According to r2SCAN, PdMnAs (P6̄2m) has an E_f of -0.43 eV per atom.

At the r2SCAN level, rubidium pentafluoroantimonate (Rb₂SbF₅) (Cmcm) shows an E_f of -2.83 eV per atom.

At the r2SCAN level, PtTbGe₂ (Immm) shows an E_f of -0.96 eV per atom.

According to PBEsol, Cu₄Zr₃Ge₄ (Immm) has an E_f of -0.55 eV per atom.

At the r²SCAN+rVV10 level, NbCs₃Cl₈ (P6₃mc) shows an E_f of -1.97 eV per atom.

At the r2SCAN level, InSc₂S (R3̄m) shows an E_f of -1.32 eV per atom.

According to r²SCAN+rVV10, Ag₃Na₃Sb₂ (R3̄m) has an E_f of -0.30 eV per atom.

According to r2SCAN, Be₃Hf₂ (Cmcm) has an E_f of -0.16 eV per atom.